Computed values

| crystal | symmetry | case | method | remark | electron affinity [eV] |
|---|---|---|---|---|---|
| SnSSe | P2/m | sheet, 2 layers | rev-vdW-DF2 | - | 5.53 |
| GaAlS3 | Pnma | (010) surface, 7.1 Å film | LDA | - | 4.12 |
| Sr2MnO3F | P4/nmm | (100) surface, 3.8 Å film | PBEsol | not the ground state | 3.29 |
| Sr₂Cu₂HfSe₅(010) surface | C2/m | thickness t = 4.0 Å | optPBE-vdW | - | 3.41 |
| AgInP₂Se₆ | P3̄1c | 2D form, layer number N = 1 | HISS | - | 4.05 |
| AlBiSe | P2₁/m | 2D form, 2-layer slab | r2SCAN | - | 3.41 |
| scandium oxychloride (ScOCl) | Pmmn | 2D form, 3-layer slab | r2SCAN+rVV10 | - | 3.88 |
| HgInPSe(112̄0) surface | R3m | thickness t = 6.3 Å | r2SCAN | - | 4.25 |